[hybrid DFT (HSE06)] BaBi3 (Pm-3m, #221): density of states within about 0.2 eV of the Fermi level = 0.531 states/eV per atom
[r2SCAN-L] Mg5ZnO6 (R32), neutral Zn-on-Mg antisite (site 1 of 2), 48-atom cell: theoretical widest gap near the Fermi level = 2.757 eV, theoretical gap between filled and empty levels = 2.757 eV
[hybrid DFT (HSE06)] Ni5Ge (C2/m), (100) surface, 7.4 Å film (remark: doubtful: the run may have ended in a false, metastable or unconverged electronic or spin state): work function = 4.05 eV
[DFT (PBEsol)] Pt2B(010) (Fddd, #70), film 6.4 angstroms in thickness: surface energy = 1.76 J/m2
[DFT (PBEsol)] BaAuGa (P213, #198): bulk modulus = 52 GPa
[SCAN+rVV10] Na2CrF4 (P21/c), (010) surface, 9.4 Å film: net moment = 0.57 μB/atom
[DFT (r2SCAN)] Ni2AgIn2 (P-3m1), (0001) surface, 10.4 Å film: surface energy = 1.14 J/m2
[DD-RSH-CAM] RbScCr2O8 (C2/m), neutral Cr interstitial, 36-atom cell: theoretical gap between filled and empty levels = 4.559 eV, net spin moment of the cell = 6 μB, largest spin moment on one atom = 2.644 μB
[HSE12] In2AlP3 (Cm), (010) surface, 12.2 Å film: electron affinity = 3.89 eV
[DFT (PBEsol)] Ni6Zn2Ge (P-62m, #189), neutral Ni vacancy (13-fold site), simulation box of 27 atoms: density of states within about 0.4 eV of the Fermi level = 0.884 states/eV per atom
[DFT (PBEsol)] tetra-auricupride (AuCu), substitutional Ge on the Au site, 6.25% Ge-doped: density of states within about 0.4 eV of the Fermi level = 0.300 states/eV per atom
[DFT-LDA] Mg4AgGa5(101) (P4/mmm, #123), film 8.9 angstroms in thickness (remark: doubtful: it includes the strain energy of another functional's geometry): surface energy = 0.93 J/m2
[PBEsol+D3(BJ)] Al6NAsSb4 (C2, #5), neutral Sb vacancy (site 4 of 4), simulation box of 36 atoms: theoretical gap between filled and empty levels = 0.000 eV
[HSE06+D3(BJ)] Zr5P2Se4 (C2/m, #12): density of states within about 0.4 eV of the Fermi level = 0.257 states/eV per atom
[rVV10] HfVS2Se2 (Cm, #8): density of states within about 0.2 eV of the Fermi level = 0.460 states/eV per atom, spin polarisation near the Fermi level = 81.50 %, largest spin moment on one atom = 1.162 μB
[DFT (r2SCAN)] Cu2SiS3 (Cmc21, #36), substitutional Sb on the Cu site, 1 of 12 replaced: mean distance from the doped site to its 4 nearest neighbours = 2.655 Å, change in volume per atom = 3.635 %
[SG4] Mg14GaSn (P-6m2, #187): density of states within about 0.4 eV of the Fermi level = 0.418 states/eV per atom
[hybrid DFT (HSE06)] Cr3Si-type V3Ge, substitutional Na on the Ge site, 1 of 8 replaced: substitution energy = 6.36 eV
[DFT (r2SCAN)] Ti4C3Ge (P63/mmc, #194), substitutional Hf on the Ti site (6-fold site), 12.5% Hf-doped: lattice constant a = 3.121 Å, lattice constant c = 22.89 Å, mean distance from the doped site to its 6 nearest neighbours = 2.284 Å, change in volume per atom = 2.829 %
[r2SCAN+SOC] Na2CdSTe(11-20) (P3m1, #156), film 11.4 angstroms in thickness: electron affinity = 2.79 eV
[DFT-LDA] Cu3SbTe4(100) (I-42m, #121), film 15.1 angstroms in thickness (remark: doubtful: it includes the strain energy of another functional's geometry): surface energy = 0.61 J/m2
[hybrid DFT (HSE06)] Li2PdI6, substitutional K on the Li site in a sheet, 1 of 8 replaced: ionization energy = 6.76 eV
[DFT (PBEsol)] Rh8Sn(001) (I4/mmm, #139), film 7.7 angstroms in thickness: density of states within about 0.2 eV of the Fermi level = 1.757 states/eV per atom
[PBE0] scheelite-type ScVO4, substitutional La on the vanadium site, 1 of 8 replaced (remark: doubtful: the k-mesh, or the interpolation on it, may be too coarse): theoretical gap between filled and empty levels = 0.760 eV
[DFT (r2SCAN)] HfCo8 (I4/mmm), Ir substituting for Co (next to 10 Co and 2 Hf), 1 in 24: substitution energy = -0.40 eV
[PBEsol+DMFT] LaCoAl(010) (C2/m, #12), film 4.4 angstroms in thickness: largest lasting moment of a d shell in the paramagnet = 0.146 μB, largest instantaneous moment of a d shell = 1.371 μB, mass enhancement of the quasiparticles = 1.181
[hybrid DFT (HSE06)] TiAl8 (I4/mmm, #139) (remark: doubtful: it includes the strain energy of another functional's geometry): energy of formation = -0.10 eV/atom
[DFT (PBEsol)] AgBS2(001) (P21, #4), film 14.2 angstroms in thickness: electron affinity = 4.25 eV
[PBE0] In3Ga2P4Sb (P1, #1): theoretical widest gap near the Fermi level = 1.863 eV, theoretical gap between filled and empty levels = 1.863 eV
[DFT (r2SCAN)] SnSi3CGe3 (Pmm2), Al substituting for Si (next to 2 C), 16.7% Al: density of states within about 0.4 eV of the Fermi level = 0.132 states/eV per atom
[DFT (PBEsol)] Mg3La2YZn6In3 (F222, #22): energy of formation = -0.33 eV/atom
[PBEsol+U] cobaltite (CoAsS), (010) slab, film 16.5 angstroms in thickness: ionization energy = 5.03 eV